Calculated properties

transition-state theory on r2SCAN+rVV10 predicts that tetrakis(ethylmethylamido)hafnium adsorbed on α-cristobalite SiO$_2$(101) at a coverage of 4.9 Cl nm⁻² (surface cell area 1.63 nm², p = 10 Pa) (remark: not checked against measurements) has a log10 of the fractional coverage of physisorbed or chemisorbed intact molecules in equilibrium with the gas at 250 °C, not counting reactions of -9.5. transition-state theory on optB88-vdW//r2SCAN+rVV10 predicts that bis(ethylcyclopentadienyl)ruthenium adsorbed on a full inhibitor layer of (dimethylamino)trimethylsilane (bound by SiMe3(NMe2) → SiC3H9* + C2H6N*; 1.2 per nm²), less one molecule per cell, on (2×1) oxygen-covered W(110) surface (½ ML in threefold sites) (surface cell area 1.70 nm², p = 10 Pa) (remark: not checked against measurements; with estimated vibrations) has a log10 of the fractional coverage of physisorbed or chemisorbed intact molecules in equilibrium with the gas at 250 °C, not counting reactions of -2.4. transition-state theory on r2SCAN+rVV10 gives bis(ethylcyclopentadienyl)ruthenium adsorbed on a full inhibitor layer of (dimethylamino)dimethyl(octyl)silane (bound by SiMe2(nOct)(NMe2) → SiC12H28N* + ½ H2; 1.9 per nm²), less one molecule per cell, on clean (0001) surface of ruthenium (surface cell area 1.57 nm², p = 10 Pa) (remark: not checked against measurements; the reference layer relaxed to a lower form; with estimated vibrations) a log10 of the fractional coverage of physisorbed or chemisorbed intact molecules in equilibrium with the gas at 250 °C, not counting reactions of -2.1. transition-state theory on ωB97M-V//r2SCAN+rVV10 predicts that tris(methylcyclopentadienyl)yttrium adsorbed on a full inhibitor layer of aniline (bound by aniline + OH* → C6H6N* + H2O; 4.2 per nm²) on amorphous HfO2 with 6.7 OH per nm² (1.19 nm² cell, gas at 10 Pa) (remark: not checked against measurements; one patch of a glass that a learned potential made; with estimated vibrations) has a log10 of the fractional coverage of physisorbed or chemisorbed intact molecules in equilibrium with the gas at 250 °C, not counting reactions of -5.4. transition-state theory on optB88-vdW//r2SCAN+rVV10 predicts that MoO2Cl2 adsorbed on a full inhibitor layer of 1,2-ethanedithiol (bound by ethanedithiol → C2H5S2* + ½ H2; 3.4 per nm²), less one molecule per cell, on clean TiN(100) surface (surface cell area 1.78 nm², p = 10 Pa) (remark: not checked against measurements; the reference layer relaxed to a lower form; with estimated vibrations) has a log10 of the fractional coverage of physisorbed or chemisorbed intact molecules in equilibrium with the gas at 400 °C, not counting reactions of 0.0. transition-state theory on r2SCAN+rVV10 predicts that HfCl4 adsorbed on a full inhibitor layer of pinacolborane (bound by HBpin → BC6H12O2* + ½ H2; 2.7 per nm²) on clean (111) surface of copper (surface cell area 1.48 nm², p = 10 Pa) (remark: not checked against measurements; with estimated vibrations) has a log10 of the fractional coverage of physisorbed or chemisorbed intact molecules in equilibrium with the gas at 250 °C, not counting reactions of -10.1. transition-state theory on HSE06-D3(BJ)//r2SCAN+rVV10 gives diethylzinc adsorbed on a full inhibitor layer of (dimethylamino)trimethylsilane (bound by SiMe3(NMe2) + H* → SiC3H9* + C2H7N; 2.7 per nm²) on amorphous Al$_2$O$_3$ with 7.2 OH/nm² (surface cell area 1.11 nm², p = 10 Pa) (remark: not checked against measurements; one patch of a glass that a learned potential made; the slab has a lower form; with estimated vibrations) a log10 of the fractional coverage of physisorbed or chemisorbed intact molecules in equilibrium with the gas at 250 °C, not counting reactions of -6.1.